crystal  symmetry  theory  remark  formation energy [eV/atom]
Zr<sub>8</sub>Co<sub>2</sub>FeNi  P422  r2SCAN meta-GGA  -  -0.2
Lu3TeS2  P-3m1  PET-OMat-S (machine-learned potential)  -  -1.6
ZrSnS4  I-4  r2SCAN meta-GGA  -  -0.9
KLuTe2  R-3m  r²SCAN+D3(BJ)  doubtful: it includes the strain energy of another functional's geometry  -1.6
Cu<sub>8</sub>PdPt  P4/m  optB88-vdW  doubtful: it includes the strain energy of another functional's geometry  -0.1
B19 TiPd  Pmma  DFT (PBEsol)  -  -0.6
YInN<sub>2</sub>  I4<sub>1</sub>/amd  PET-OMAD-S+D3(BJ) (machine-learned potential)  -  -1.0
Cu<sub>5</sub>As  Cmmm  rMS-RPBEl  doubtful: it includes the strain energy of another functional's geometry  0.0
Nb<sub>10</sub>CoIr  C2/m  rMS-RPBEl  -  -0.1
Hf<sub>2</sub>PtH<sub>2</sub>  I4/mmm  OFR2  -  -0.7
ZnHfN2  P3m1  r²SCAN+rVV10  -  -1.2
Zn<sub>4</sub>S<sub>3</sub>Se  R3m  DFT-LDA  doubtful: it includes the strain energy of another functional's geometry  -0.8